Computed values

| Compound | Symmetry | System | Functional | Remark | Result |
|---|---|---|---|---|---|
| one Cu adatom on the Ru(0001) surface biaxially compressed by 3% | - | - | r2SCAN+rVV10 | - | distance to the nearest Ru atom (at the easiest hop's saddle) 2.43 Å; height above the clean surface's outermost atom (at the easiest hop's saddle) 2.01 Å; Bader charge (at the easiest hop's saddle) 0.11 e; magnitude of its Hirshfeld spin moment (at the easiest hop's saddle) 0.00 μB |
| Σ17 (223)[11̄0] symmetric tilt grain boundary in CsCl-type NiAl | - | - | PBEsol | not checked against measurements; the cut leaves faces that lie above the crystal's plain ones; may depend on the cell's size | work of separation 3.79 J/m² |
| cyclo-CH(SiI₃)CHCHCHCH/NiSi(111) (Ni/Si termination) | - | - | r2SCAN+rVV10//rev-vdW-DF2 | the same calculation in rev-vdW-DF2 missed its lab check | adsorption energy (negative if bound) -2.41 eV; formation energy (against HI(g), SiH4(g), CH4(g) and H2(g)) 2.08 eV |
| gaseous RuMe(CO) | - | name: carbonyl(methyl)ruthenium | ωB97M-V//ωB97X-D3(BJ) | not checked against measurements; a ground state's spin is unsure | adiabatic electron affinity 1.13 eV; anion vertical detachment energy 1.93 eV |
| gas-phase reaction YFCl₂⁻ → YCl₂ + F⁻ | - | - | ωB97M-V//ωB97X-D3(BJ) | not checked against measurements | dissociation energy at 0 K 4.75 eV |
| amorphous In₂O₃ | - | O atom (bonded to 4 In; 3.96 Å from the defect) at an O vacancy (charge 0; the missing O was bonded to 4 In; nearest metals In at 2.0 Å, In at 2.0 Å, In at 2.4 Å, In at 2.7 Å and In at 4.0 Å) | LAK on r2SCAN geometries | such values missed their lab check; a learned potential made the glass; it may ionize in a larger cell | quadrupole coupling C_Q of ¹⁷O -2.31 MHz |
| low-density a-InGaZnO₄ model with ρ = 4.75 g·cm⁻³ | - | O atom (bonded to 1 In and 2 Ga at 1.86 to 2.14 Å), undefected host, quenched structure no. 4 | r²SCAN | such values missed their lab check; a learned potential made the glass | quadrupole coupling C_Q of ¹⁷O 5.80 MHz; field-gradient asymmetry η 0.52 |
| a-InGaZnO (In:Ga:Zn = 1:3:2) | - | O atom (bonded to 1 Ga and 2 Zn; 3.20 Å from the defect) at an O vacancy (charge 0; the missing O was bonded to 3 In and 1 Ga; nearest metals Ga at 1.7 Å, In at 2.2 Å, In at 2.5 Å, In at 2.6 Å and Zn at 3.1 Å) | HSE06 on r2SCAN geometries | such values missed their lab check; a learned potential made the glass | quadrupole coupling C_Q of ¹⁷O 3.42 MHz |
| interstitial O at the asymmetric 35.4° grain boundary (1 -4 1)/(-11 -4 5) (Σ27) in fcc Cu | - | site ranked 83 of 91 from the most stable by a learned potential, 1.23 solute atoms per nm² | RPBE | not checked against measurements | segregation energy from its most stable site in bulk Cu (negative if bound) -0.21 eV |
| FE HfO₂(001) (Pca2_1) between Si-terminated WSi₂(001) plates with no voltage across them | - | 8 cation planes thick, tetragonal WSi2 strained to fit the film, abrupt single-domain model, polarization counted from cubic fluorite, planes counted from the interface that the polarization points away from | r2SCAN+rVV10 | not checked against measurements | density of states at the Fermi level in cation plane 1 0.076 per eV per cation; density of states at the Fermi level in cation plane 2 0.0028 per eV per cation; density of states at the Fermi level in cation plane 3 0.00019 per eV per cation; density of states at the Fermi level in cation plane 4 1.4e-05 per eV per cation; density of states at the Fermi level in cation plane 5 2.4e-05 per eV per cation; density of states at the Fermi level in cation plane 6 0.00033 per eV per cation |
| gas-phase ion-pair formation e⁻ + PH2(OMe) → PH(OMe)⁺ + H⁻ + e⁻ | - | - | r2SCAN-D4//ωB97X-D3(BJ) | not checked against measurements | thermochemical threshold energy at 0 K 10.52 eV |
| gas-phase reaction [Cu(NH2)]2 → 2 Cu(NH2) | - | - | r2SCAN-D4//PBE0-D3(BJ) | not checked against measurements | dissociation enthalpy at 298 K 239.1 kJ/mol |
| Hf₀.₅Zr₀.₅O₂/SiO₂ gate stack on Si(001) | - | O atom (bonded to 2 Si at 1.60 to 1.64 Å with an angle of 140°; 3.5 Å from the defect's centre; 0.8 Å into the amorphous SiO2 from the Si/SiO2 interface at the channel's lower face) at a Si dangling bond (backed by three Si) (charge 0; spin moment 1 μB; 0.7 Å into the Si from the Si/SiO2 interface at the channel's lower face) in a stack | HSE06 ΔSCF | atoms' shifts narrowly missed their lab check; one small model of the interface; the mean of any spin-split line | core-level O 1s binding-energy shift (relative to the same atom without the defect) -0.04 eV |
| diamond-cubic Ge | Fd-3m | As on Ge's site, charge +1 | HSE06 | - | distance from As to Ge (the 4 nearest Ge) 2.50 Å; stretching force constant between As and Ge (the 4 nearest Ge) 5.6 eV/Å² |
| InTi₂C MAX phase | - | crystal structure from r2SCAN | r2SCAN with spin–orbit coupling | - | mean Fermi velocity 5.29 ×10⁵ m/s |
| amorphous Si₄₆N₃₂C₂₆H₂₈ (SiCN:H, [H] = 21 at.%) | - | one CH4 molecule, at rest in the lowest-energy site of one cell, centered 2.19 Å from the nearest atom of the pristine glass, shortest H–H contact 2.01 Å | r2SCAN+rVV10 | the glass is a bond-switching model; for the intact gas, which may also react with the glass | harmonic wavenumber of the guest with the glass held still (highest mode) 3130 cm-1; harmonic wavenumber of the guest with the glass held still (2nd highest mode) 3100 cm-1; harmonic wavenumber of the guest with the glass held still (3rd highest mode) 3090 cm-1; harmonic wavenumber of the guest with the glass held still (4th highest mode) 2970 cm-1; harmonic wavenumber of the guest with the glass held still (5th highest mode) 1550 cm-1; harmonic wavenumber of the guest with the glass held still (6th highest mode) 1540 cm-1 |
| gas-phase reaction PbEt3 → PbEt2 + Et | - | - | ωB97M-V//PBE0-D3(BJ) | - | bond dissociation enthalpy at 298 K 90.5 kJ/mol; Gibbs energy of reaction at 298 K and 1 bar 38 kJ/mol; Gibbs energy of reaction at 500 K and 1 bar 0.0 kJ/mol; Gibbs energy of reaction at 700 K and 1 bar -37 kJ/mol |
| the reaction Ta((CH3)3CN)(N(CH3)2)3(NH2)* → Ta((CH3)3CN)(N(CH3)2)3(NH)* + H* on N-terminated ε-TaN(10-11) | - | - | optB88-vdW//rev-vdW-DF2 | this method puts whole depositions too far uphill | reaction energy (each species adsorbed separately) -1.21 eV |
| the gas-phase oxygen transfer Ir(MeCp) + N2O → IrO(MeCp) + N2 | - | - | ωB97X-D3(BJ) | - | activation entropy at 298 K and 1 bar (from separated reactants, triplet path) -154.6 J/(mol K); zero-point contribution to the activation enthalpy (from separated reactants, triplet path) -4.1 kJ/mol |
| bare InAs(111)B-(2×2) | - | reaction H2S(g) → SH* + H* (dissociative adsorption) at two atoms of one trimer (bare As and bare As), cell cross-section 1.92 nm² parallel to the surface | ωB97M-V//r2SCAN+rVV10 | not checked against measurements; other bonds change too | reaction energy (from the separated reactants to the product) 1.17 eV |
| superlattice of alternating rutile TiO₂ and SiO₂ layers in the (001) orientation | - | (m, n) = (2, 2) cation layers, stress σ = 0, SG P4̄21m, ideal rutile basis, a ≤ b | PBEsol on r2SCAN+rVV10 geometries | not checked against measurements | mean Born effective charge of O along a -2.54 e; mean Born effective charge of O along b -2.54 e; mean Born effective charge of O along c -2.82 e |
| amorphous In-Zn-O with In:Zn = 1:3 | - | Zn atom (bonded to 4 O; 3.57 Å from the defect) at an O vacancy (charge +2; the missing O was bonded to 4 Zn; nearest metals Zn at 2.4 Å, Zn at 2.5 Å, Zn at 2.6 Å, Zn at 2.6 Å and Zn at 3.3 Å) | r²SCAN | not checked against measurements; a learned potential made the glass; includes a lasting rearrangement of the glass; without the cell's charged background, about 0.2 eV higher per unit of positive charge; with the core hole its sign may differ | initial-state Zn 1s binding-energy shift (relative to its element's mean in the defect-free film) -0.46 eV; initial-state Zn 1s binding-energy shift (relative to the same atom without the defect) -0.43 eV |
| Si₃H₈/C54-TiSi₂(131) (Si/Ti-terminated, axis convention a < b < c) | - | - | optB88-vdW//rev-vdW-DF2 | the same calculation in rev-vdW-DF2 missed its lab check on binding energies | harmonic free energy of adsorption at 10 Pa (200 °C) -0.41 eV; harmonic free energy of adsorption at 10 Pa (300 °C) -0.09 eV; harmonic free energy of adsorption at 10 Pa (400 °C) 0.23 eV |
| gas-phase ion-pair formation e⁻ + ZnH(tBu) → ZnH⁻ + tBu⁺ + e⁻ | - | - | B2GP-PLYP-D3(BJ)//ωB97X-D3(BJ) | not checked against measurements | thermochemical threshold energy at 0 K 8.52 eV |